In experiments on K2Pb(SO4)2 (R-3m), the refractive index is 1.712 (palmierite, at 589 nm). With r2SCAN shifted to the HSE06 gap + SOC, we obtain for K2Pb(SO4)2 (space group R-3m) a n_∞ of 1.73, an electronic dielectric constant of 2.98, a refractive index n (λ = 589 nm) of 1.75, a zero-frequency electronic birefringence Δn(0) of 0.002, a refractive-index anisotropy at 589 nm of 0.004 and a constringence of 47. Calculations on the W-Pd-Pt compound WPd6Pt (space group Amm2, #38) with r²SCAN yield an optical absorption per unit volume of a small spherical particle in water between 400 and 700 nm of 11 μm²/μm³ and an optical absorption per unit volume of a small spherical particle in water between 700 and 1350 nm of 3.4 μm²/μm³. Calculations on Tl2UTe2O8 (space group P-1) with r²SCAN yield a closest U–O contact distance of 1.82 Å, a closest Te–O contact distance of 1.86 Å and a closest Tl–O contact distance of 2.50 Å. Calculations on Li2HfI6 (lithium hafnium iodide) (space group R-3, #148) with r2SCAN+rVV10 yield a conduction-band effective mass parallel to the ab plane of 1.6 m0 and a m_e*[001] of 8.4 m0. With r2SCAN+rVV10, we obtain for C12H14CuN4O4 (space group P21) a hole effective mass along [010] of 37 m0 and a valence-band hole effective mass at an angle of 5° to c of 39 m0. With r²SCAN, we obtain for the Ni-Pd-Pt compound Ni2PdPt3 (space group P4/mmm, #123) a DOS(E_F) (with SOC) of 0.86 per eV per atom. Calculations on Li8Nb2O9 (lithium niobium oxide) (space group P-1, #2) with r²SCAN yield an average Bader volume of Li of 3.0 Å³, an average Bader volume of Nb of 8.9 Å³ and an average Bader volume of O of 15.2 Å³. Calculations on Sr2Cu3AgSb4 (strontium copper silver antimonide) (space group P-4m2, #115) with r²SCAN yield a reflectance at a wavelength of 450 nm of 45 %, a reflectance at a wavelength of 550 nm of 40 %, a reflectance at a wavelength of 633 nm of 32 % and a reflectance at a wavelength of 650 nm of 31 %.